Computed values

crystal	space group	system	method	remark	net moment [μB per atom]
CsSmS2	R-3m	-	MGGAC	-	1.25
FeIr2Rh	Pmm2	-	optB88-vdW	not the ground state	0.60
ScZrRuFe	F-43m	(110)-oriented surface, 6.7 Å thick film	PBEsol	-	0.37
FePt2Ni	-	(100)-oriented film, about 9 Å thick, with ruthenium in place of the outermost iron	r²SCAN	-	1.13
Ir8Rh2Co	C2/m	(001)-oriented surface, 11.6 Å thick film	HISS	-	0.52
TlMnVCl6	P312	(11-20) surface, 6.3 Å film	HSE06	-	0.78
Co3Cu4	I4mm	(100)-oriented surface, 6.2 Å thick film	r²SCAN+rVV10	-	0.83
CoNi2Cu	R-3m	(11-20) surface, 4.9 Å film	HSE06	doubtful: the run may have ended in a false, metastable or unconverged electronic or spin state	1.00
Mo4Cr3WMn4Al4	P-43m	-	PBEsol	-	0.49
MnCO3	P2/c	(010)-oriented surface, 14.3 Å thick film	r²SCAN	not the ground state	1.00
CoAl5	P-3m1	(10-10)-oriented surface, 12.1 Å thick film	PBEsol+SOC	-	0.07
CrIr5	Cmmm	(010) surface, 5.7 Å film	HSE12	-	0.20